formula & symmetry & system & observed & method & remark & E$_f$ [eV atom⁻¹] \\
\hline
AlGa4NP4 & R3m & - & - & PET-OMAD-S (machine-learned potential) & - & -0.39 \\
CaMg2Ge2 & I4/mmm & - & - & r²SCAN & - & -0.48 \\
hexagonal MoS$_2$ (molybdenum sulfide) & P6$_3$mc, #186 & - & MoS2 (P63/mmc): formation enthalpy = -275 kJ/mol (298 K) & BEEF-vdW & - & -0.63 \\
tetragonal Pt-Sn compound Pt$_5$Sn$_2$ & P4/mmm, #123 & - & - & HSE06 & doubtful: it includes the strain energy of another functional's geometry & -0.53 \\
cubic Au$_2$Si (gold silicide) & Fm$\bar{3}$m, #225 & - & - & RPA@r2SCAN & - & 0.17 \\
tetragonal UGeS & I4/mmm, #139 & - & - & HSE06 & - & -1.42 \\
tetragonal Sr-In-Bi compound Sr$_2$InBi$_5$ & I4/mmm, #139 & started as Fmmm & - & r²SCAN & - & -0.47 \\
tetragonal Ir-Co-Ga compound IrCoGa$_2$ & P4/mmm, #123 & - & - & r²SCAN & - & -0.35 \\
trigonal Au-Ni-In-Sn compound AuNi$_2$InSn$_4$ & P$\bar{3}$m1, #164 & - & - & PBEsol & - & -0.21 \\
BS & P63/mmc & - & - & LDA & - & 0.71 \\
rhombohedral LiNbS$_3$ (lithium niobium sulfide) & R$\bar{3}$, #148 & - & - & r²SCAN & - & -1.20 \\
tetragonal Mg$_3$MnN$_2$O & P4/mmm, #123 & - & - & PBEsol & - & -1.15 \\
ZrV2SeS5 & Cm & - & - & OFR2 & doubtful: it includes the strain energy of another functional's geometry & -1.16 \\
Ba2AgAl & R3m & - & - & PET-OMat-S (machine-learned potential) & - & -0.18 \\
triclinic Mg$_2$Hg$_4$Se$_5$S & P1, #1 & - & - & HSE06 & - & -0.67 \\
rhombohedral Y$_3$Ru$_4$Sb (yttrium ruthenium antimonide) & R$\bar{3}$m, #166 & - & - & BEEF-vdW & - & -0.37 \\